Computed values

A nickel dopant on a cobalt site (Ni_Co) (next to 8 Si) in VCo3Si5 in I-4m2, no. 119 (substitution level 1/12) was studied in DFT-PBEsol, where its substitution energy equals -0.06 eV.
Lu substituting for W in ZnWO4 in P2/c (1 in 4) was studied in DFT-r2SCAN, where its net spin moment of the cell equals 3 μB and its largest spin moment on one atom equals 0.763 μB.
Within DFT-r2SCAN, a (0 1 0) slab of Co6Ga5Al in Cmmm, no. 65 (thickness t = 18.1 Å) is found to have a surface energy of 1.66 J/m².
Within DFT-PBEsol, Mn2Pt10AsP in I4/mmm is found to have a bulk modulus of 233 GPa.
Within DFT-HSE06, the (100) surface of VPt7 in I4/mmm (3.9 Å film) is found to have a calculated band gap of 0.00 eV.
A (1 0 0) slab of RaSr2F6 in I4/mmm, no. 139 (thickness t = 8.4 Å) was studied in DFT-HSE06, where its calculated band gap equals 7.05 eV.
The (100) surface of Fr2AgAuCl6 in I4/mmm (3.6 Å film) was studied in r²SCAN+rVV10, where its calculated smallest direct gap equals 1.498 eV.
A (11-20) slab of Mn2IrN in P-6m2, no. 187 (thickness t = 6.6 Å) was studied in HSEsol, where its calculated band gap equals 0.00 eV.
The (001) surface of V2Pt in Fmmm (11.7 Å film) was studied in DFT-HSE06 (remark: doubtful: it includes the strain energy of another functional's geometry), where its surface energy equals 3.54 J/m².
BaSr3TiCoO8 in Amm2 was studied in PET-OMat-S (machine-learned potential), where its shear modulus (Hill average) equals 63.21 GPa, its Young's modulus (Hill average) equals 159.0 GPa, its highest zone-centre vibration of the computed cell equals 726.3 cm⁻¹, its energy of mixing from Sr4TiCoO8 and Ba4TiCoO8 in the Cmmm structure equals 10.01 meV/atom, its Poisson's ratio (Hill average) equals 0.258 and its longitudinal speed of sound in a polycrystal equals 5.971 km/s.
A nickel dopant on a gallium site (Ni_Ga) in Mo2Ga2C in P63/mmc, no. 194 (substitution level 1/16) was studied in DFT-r2SCAN, where its density of states within about 0.4 eV of the Fermi level equals 0.472 states/eV per atom.
Within DFT (LDA), NbW3Se6Te2 in P3m1, no. 156 is found to have a density of states within about 0.4 eV of the Fermi level of 0.260 states/eV per atom.
Within MACE-MPA-0 (machine-learned potential), Zr3Ti3CoSe2 in P-62m is found to have a bulk modulus of 145 GPa.
Within DFT-PBEsol, neutral interstitial hydrogen (H_i) in NaBiHf2O6 in R3, no. 146 (supercell size: 40 atoms) is found to have a net spin moment of the cell of 1 μB and a largest spin moment on one atom of 0.180 μB.
A (0 0 1) slab of Pb2HgF6 in Immm, no. 71 (thickness t = 12.2 Å) was studied in DFT-HSE06, where its ionization potential equals 7.22 eV.
A neutral vacant aluminum site (Va_Al) (5-fold site) in La2Ag4ZnAl3 in C222, no. 21 (supercell size: 30 atoms) was studied in DFT-PBEsol, where its mean outward shift of the defect site's first shell of neighbours equals -0.322 Å and its largest shift of a host atom equals 0.827 Å.
A silicon dopant on an aluminum site (Si_Al) (site 1 of 3) in Ag5Al3 in R3m, no. 160 (substitution level 1/12) was studied in DFT-PBEsol, where its substitution energy equals 0.34 eV.
Within WC, the (111) surface of MoCr in Fd-3m (13.8 Å film) is found to have a work function of 4.01 eV.
A (11-20) slab of YPt2Ge in P63/mmc, no. 194 (thickness t = 10.8 Å) was studied in DFT-HSE06 (remark: doubtful: it includes the strain energy of another functional's geometry), where its surface energy equals 1.40 J/m².
Within DFT (LDA), a neutral vacant tin site (Va_Sn) (site 3 of 3) in ordered SnS0.75Se0.25Te in Cm, no. 8 (supercell size: 48 atoms) is found to have a density of states within about 0.4 eV of the Fermi level of 0.380 states/eV per atom.
Within DFT-r2SCAN, a potassium dopant on a barium site (K_Ba) in BaPtGaSn2 in I4mm, no. 107 (substitution level 1/5) is found to have a substitution energy of 1.88 eV.
A neutral platinum-on-silicon antisite defect (Pt_Si) in Zr2PtSi2 in Immm, no. 71 (35-atom cell, μi = μi(pure element)) was studied in DFT-r2SCAN, where its defect formation energy equals 0.45 eV.
The (0001) surface of Ni3In in P63/mmc (4.2 Å film) was studied in r²SCAN+SOC, where its net moment equals 0.36 μB per atom.
A cadmium dopant on a titanium site (Cd_Ti) (3-fold site) in Ti4AlN3 in P63/mmc, no. 194 (x_Cd = 3.12%) was studied in DFT-PBEsol, where its calculated gap between filled and empty levels equals 0.000 eV.